[HISS] In3Al2P3As2 in R3m, #160: volume = 24 Å³ per atom
[r2SCAN] Cd3BeSe4 in R3m, #160: volume = 26 Å³ per atom